First-principles data

La2YScGa4 in P4/mmm was studied in PET-OMAD-S (machine-learned potential), where its Hill-averaged shear modulus GH equals 21.84 GPa, its Young's modulus E in the Hill approximation equals 58.83 GPa, its C11 equals 109.0 GPa, its C12 equals 19.14 GPa, its C13 equals 60.75 GPa and its C33 equals 81.60 GPa.
Within PET-OMat-S (machine-learned potential), orthorhombic Al₂IrCrO₈ in Cmmm, No. 65 is found to have a Hill-averaged shear modulus GH of 107.7 GPa, a Young's modulus E in the Hill approximation of 275.2 GPa, a Voigt-Reuss-Hill Poisson ratio ν_VRH of 0.278, a longitudinal sound velocity vl (polycrystalline) of 7.652 km s⁻¹, an isotropic aggregate VS of 4.244 km s⁻¹ and a Debye temperature ΘD from the average sound velocity of 656.3 K.
hexagonal BaGe₅ in P6/mmm, No. 191 was studied in MACE-MPA-0 (machine-learned potential), where its Hill-averaged shear modulus GH equals 20.66 GPa, its Young's modulus E in the Hill approximation equals 54.11 GPa, its C11 equals 77.87 GPa, its C12 equals 53.91 GPa, its C13 equals 22.10 GPa and its C33 equals 78.77 GPa.
rhombohedral Na₂ZrSeO₆ in R3̄, No. 148 (in the unit cell of Na₂ZrTeO₆) was studied in MACE-MPA-0 (machine-learned potential), where its Hill-averaged shear modulus GH equals 51.73 GPa, its Young's modulus E in the Hill approximation equals 130.2 GPa, its C11 equals 169.3 GPa, its C12 equals 47.02 GPa, its C13 equals 55.45 GPa and its C33 equals 152.8 GPa.
tetragonal Ni₉ZnGa₂ in P4/mmm, No. 123 was studied in PET-OMat-S (machine-learned potential), where its Hill-averaged shear modulus GH equals 70.52 GPa, its Young's modulus E in the Hill approximation equals 186.7 GPa, its C11 equals 227.5 GPa, its C12 equals 151.2 GPa, its C13 equals 152.0 GPa and its C33 equals 227.1 GPa.
Within SevenNet-0 (machine-learned potential), orthorhombic NiIrSn₈ in C222, No. 21 is found to have a Hill-averaged shear modulus GH of 12.13 GPa, a Young's modulus E in the Hill approximation of 34.12 GPa, a Voigt-Reuss-Hill Poisson ratio ν_VRH of 0.406, a longitudinal sound velocity vl (polycrystalline) of 3.017 km s⁻¹, an isotropic aggregate VS of 1.199 km s⁻¹ and a Debye temperature ΘD from the average sound velocity of 140.9 K.
rhombohedral In₇NAs₃P₃ in R3m, No. 160 was studied in MACE-MPA-0 (machine-learned potential), where its Hill-averaged shear modulus GH equals 23.70 GPa, its Young's modulus E in the Hill approximation equals 63.29 GPa, its C11 equals 99.78 GPa, its C12 equals 49.10 GPa, its C13 equals 40.56 GPa and its C33 equals 116.2 GPa.
Within MACE-MPA-0 (machine-learned potential), monoclinic Na₂SiSe₃ in P2₁/c, No. 14 is found to have a Hill-averaged shear modulus GH of 9.49 GPa, a Young's modulus E in the Hill approximation of 24.38 GPa, a Voigt-Reuss-Hill Poisson ratio ν_VRH of 0.284, a longitudinal sound velocity vl (polycrystalline) of 3.115 km s⁻¹, an isotropic aggregate VS of 1.710 km s⁻¹ and a Debye temperature ΘD from the average sound velocity of 190.3 K.
orthorhombic PdPtB in Fdd2, No. 43 was studied in PET-MAD-S 1.6 (machine-learned potential), where its Hill-averaged shear modulus GH equals 39.07 GPa, its Young's modulus E in the Hill approximation equals 109.3 GPa, its highest Γ-point phonon frequency of the simulation cell equals 676.5 cm-1, its energy relative to the ordered Pmn21 structure equals -6.915 meV atom⁻¹, its Voigt-Reuss-Hill Poisson ratio ν_VRH equals 0.398 and its longitudinal sound velocity vl (polycrystalline) equals 4.162 km s⁻¹.
trigonal Cd₅ZnS₄Te₂ in P3m1, No. 156 was studied in r2SCAN, where its Hill-averaged shear modulus GH equals 15.66 GPa, its Young's modulus E in the Hill approximation equals 42.76 GPa, its C11 equals 72.67 GPa, its C12 equals 42.43 GPa and its C13 equals 38.79 GPa.
ScPdGa in P-6m2 was studied in SevenNet-l3i5 (machine-learned potential), where its Hill-averaged shear modulus GH equals 19.57 GPa, its Young's modulus E in the Hill approximation equals 55.36 GPa, its energy relative to the Pnma phase equals 8.51 meV atom⁻¹, its Voigt-Reuss-Hill Poisson ratio ν_VRH equals 0.415, its longitudinal sound velocity vl (polycrystalline) equals 4.408 km s⁻¹ and its isotropic aggregate VS equals 1.684 km s⁻¹.
Within PET-OMat-S (machine-learned potential), orthorhombic Mn₂B₂Ge in Cmmm, No. 65 is found to have a Hill-averaged shear modulus GH of 57.56 GPa, a Young's modulus E in the Hill approximation of 157.1 GPa, a Voigt-Reuss-Hill Poisson ratio ν_VRH of 0.365, a longitudinal sound velocity vl (polycrystalline) of 6.162 km s⁻¹, an isotropic aggregate VS of 2.841 km s⁻¹ and a Debye temperature ΘD from the average sound velocity of 449.8 K.
cubic ScPd₂Sb in Fm3̄m, No. 225 was studied in MACE-MPA-0 (machine-learned potential) (remark: doubtful: the cell is unstable against strain in DFT), where its Hill-averaged shear modulus GH equals 19.62 GPa, its Young's modulus E in the Hill approximation equals 55.73 GPa, its C11 equals 119.2 GPa, its C12 equals 115.9 GPa, its C44 equals 57.70 GPa and its Voigt-Reuss-Hill Poisson ratio ν_VRH equals 0.421.
orthorhombic Zr₃Pt₂NiSi₃ in Imm2, No. 44 was studied in PET-OMat-S (machine-learned potential), where its Hill-averaged shear modulus GH equals 73.34 GPa, its Young's modulus E in the Hill approximation equals 189.5 GPa, its Voigt-Reuss-Hill Poisson ratio ν_VRH equals 0.292, its longitudinal sound velocity vl (polycrystalline) equals 5.524 km s⁻¹, its isotropic aggregate VS equals 2.996 km s⁻¹ and its Debye temperature ΘD from the average sound velocity equals 378.2 K.
triclinic ordered CuBS₀.₅Se₁.₅ in P1, No. 1 was studied in MACE-MPA-0+D3(BJ) (machine-learned potential), where its Hill-averaged shear modulus GH equals 37.13 GPa, its Young's modulus E in the Hill approximation equals 99.29 GPa, its highest Γ-point phonon frequency of the simulation cell equals 572.9 cm-1, its configurational energy relative to the ordered C2 structure containing 50% unlike pairs equals 3.156 meV atom⁻¹, its Voigt-Reuss-Hill Poisson ratio ν_VRH equals 0.337 and its longitudinal sound velocity vl (polycrystalline) equals 5.310 km s⁻¹.
tetragonal Sr₂IrH₅ in I4mm, No. 107 was studied in MACE-MPA-0 (machine-learned potential), where its Hill-averaged shear modulus GH equals 25.36 GPa, its Young's modulus E in the Hill approximation equals 64.78 GPa, its C11 equals 77.23 GPa, its C12 equals 33.93 GPa, its C13 equals 30.51 GPa and its C33 equals 91.98 GPa.
Within MACE-MPA-0 (machine-learned potential), triclinic CuFeBr₂I₂ in P1, No. 1 is found to have a Hill-averaged shear modulus GH of 4.44 GPa, a Young's modulus E in the Hill approximation of 10.66 GPa, a Voigt-Reuss-Hill Poisson ratio ν_VRH of 0.200, a longitudinal sound velocity vl (polycrystalline) of 1.725 km s⁻¹, an isotropic aggregate VS of 1.056 km s⁻¹ and a Debye temperature ΘD from the average sound velocity of 104.1 K.
Within PET-OMat-S (machine-learned potential), Ta5NbC2As2 in Amm2 is found to have a Hill-averaged shear modulus GH of 77.79 GPa, a Young's modulus E in the Hill approximation of 207.3 GPa, a Voigt-Reuss-Hill Poisson ratio ν_VRH of 0.332, a longitudinal sound velocity vl (polycrystalline) of 4.873 km s⁻¹, an isotropic aggregate VS of 2.443 km s⁻¹ and a Debye temperature ΘD from the average sound velocity of 331.3 K.
orthorhombic indium oxide bromide in Pmmn, No. 59 (in the unit cell of TlOBr) was studied in rev-vdW-DF2, where its Hill-averaged shear modulus GH equals 16.24 GPa, its Young's modulus E in the Hill approximation equals 38.58 GPa and its Voigt-Reuss-Hill Poisson ratio ν_VRH equals 0.188.
trigonal Ta₃Mn₈Cd in P3m1, No. 156 was studied in MACE-MPA-0 (machine-learned potential), where its Hill-averaged shear modulus GH equals 65.80 GPa, its Young's modulus E in the Hill approximation equals 177.6 GPa, its C11 equals 288.9 GPa, its C12 equals 157.4 GPa, its C13 equals 143.6 GPa and its C33 equals 299.2 GPa.
Within PET-OMat-S (machine-learned potential), rhombohedral Hg₄Zn₃Se₂Te₅ in R3m, No. 160 is found to have a Hill-averaged shear modulus GH of 16.11 GPa, a Young's modulus E in the Hill approximation of 42.43 GPa, a C11 of 61.79 GPa, a C12 of 26.76 GPa, a C13 of 24.02 GPa and a C33 of 74.60 GPa.
Within PET-MAD-S 1.6 (machine-learned potential), trigonal Ca₃Mg₆BiSb₂As₃ in P31m, No. 157 is found to have a Hill-averaged shear modulus GH of 30.03 GPa, a Young's modulus E in the Hill approximation of 73.43 GPa, a C11 of 85.75 GPa, a C12 of 31.29 GPa, a C13 of 22.27 GPa and a C33 of 76.02 GPa.
orthorhombic Ni₂AgPt₄ in Imm2, No. 44 was studied in PET-OMat-S (machine-learned potential), where its Hill-averaged shear modulus GH equals 57.39 GPa, its Young's modulus E in the Hill approximation equals 156.1 GPa, its Voigt-Reuss-Hill Poisson ratio ν_VRH equals 0.360, its longitudinal sound velocity vl (polycrystalline) equals 4.019 km s⁻¹, its isotropic aggregate VS equals 1.878 km s⁻¹ and its Debye temperature ΘD from the average sound velocity equals 257.2 K.
Within PBEsol, hexagonal Mg₃PN₃ in P6₃/mmc, No. 194 (in the unit cell of Mg₃BN₃) is found to have a Hill-averaged shear modulus GH of 42.05 GPa, a Young's modulus E in the Hill approximation of 113.1 GPa, a C11 of 143.3 GPa, a C12 of 108.6 GPa, a C13 of 95.07 GPa and a C33 of 227.9 GPa.
triclinic SrAsP₂ in P1̄, No. 2 (in the unit cell of BaAsP₂) was studied in PET-OMAD-S (machine-learned potential), where its Hill-averaged shear modulus GH equals 18.10 GPa, its Young's modulus E in the Hill approximation equals 44.79 GPa, its Voigt-Reuss-Hill Poisson ratio ν_VRH equals 0.238, its longitudinal sound velocity vl (polycrystalline) equals 3.755 km s⁻¹, its isotropic aggregate VS equals 2.203 km s⁻¹ and its Debye temperature ΘD from the average sound velocity equals 248.7 K.
cubic trisodium phosphide in Pm3̄m, No. 221 was studied in MACE-MPA-0 (machine-learned potential), where its Hill-averaged shear modulus GH equals 7.83 GPa, its Young's modulus E in the Hill approximation equals 19.75 GPa, its C11 equals 37.15 GPa, its C12 equals 2.15 GPa, its C44 equals 4.25 GPa and its Voigt-Reuss-Hill Poisson ratio ν_VRH equals 0.262.
tetragonal Hf₃B₂ in P4/mbm, No. 127 was studied in PET-OMat-S (machine-learned potential), where its Hill-averaged shear modulus GH equals 80.72 GPa, its Young's modulus E in the Hill approximation equals 206.4 GPa, its C11 equals 267.0 GPa, its C12 equals 98.81 GPa, its C13 equals 113.9 GPa and its C33 equals 215.9 GPa.
Within PBEsol, rhombohedral GdTlSe₂ in R3̄m, No. 166 is found to have a Hill-averaged shear modulus GH of 24.55 GPa, a Young's modulus E in the Hill approximation of 62.00 GPa, a C11 of 74.88 GPa, a C12 of 21.56 GPa, a C13 of 31.26 GPa and a C33 of 74.88 GPa.
VPd2Au in Cmcm was studied in SevenNet-0 (machine-learned potential) (remark: not the ground state), where its Hill-averaged shear modulus GH equals 42.77 GPa, its Young's modulus E in the Hill approximation equals 118.7 GPa, its energy relative to the P4/mmm phase equals -2.48 meV atom⁻¹, its Voigt-Reuss-Hill Poisson ratio ν_VRH equals 0.387, its longitudinal sound velocity vl (polycrystalline) equals 4.353 km s⁻¹ and its isotropic aggregate VS equals 1.867 km s⁻¹.
Within r2SCAN, tetragonal Rb₂SCl₄ in I4/mmm, No. 139 is found to have a Hill-averaged shear modulus GH of 7.32 GPa, a Young's modulus E in the Hill approximation of 18.43 GPa, a C11 of 21.37 GPa, a C12 of 6.98 GPa and a C13 of 8.82 GPa.
Au5Ag in P-62m was studied in PET-OMat-S (machine-learned potential), where its Hill-averaged shear modulus GH equals 19.33 GPa, its Young's modulus E in the Hill approximation equals 55.19 GPa, its C11 equals 151.6 GPa, its C12 equals 120.8 GPa, its C13 equals 107.9 GPa and its C33 equals 165.8 GPa.
orthorhombic YIn₃AlN₅ in Imm2, No. 44 (in the unit cell of ScIn₃AlN₅) was studied in SevenNet-l3i5 (machine-learned potential), where its Hill-averaged shear modulus GH equals 39.86 GPa, its Young's modulus E in the Hill approximation equals 110.2 GPa, its Voigt-Reuss-Hill Poisson ratio ν_VRH equals 0.382, its longitudinal sound velocity vl (polycrystalline) equals 5.873 km s⁻¹, its isotropic aggregate VS equals 2.568 km s⁻¹ and its Debye temperature ΘD from the average sound velocity equals 353.5 K.